Simulation summary

| Crystal | System | Functional | Remark | Average La bond length [angstrom] | Minimum first-shell bond length R_min of La [angstrom] | Effective co-ordination number of lanthanum | Largest deviation of La from its ideal lattice site [angstrom] | Average Ti bond length [angstrom] | Minimum first-shell bond length R_min of Ti [angstrom] |
|---|---|---|---|---|---|---|---|---|---|
| (La, Cl) co-doped anatase TiO₂ (1 La_Ti + 1 Cl_O in 8 f.u.) | stress-free Cm structure, most stable atomic arrangement found | r2SCAN+rVV10 | not checked against measurements; the anatase cell is partly reconstructed; its symmetry isn't settled | 2.406 | 2.270 | 5.4 | 1.49 | 1.903 | 1.764 |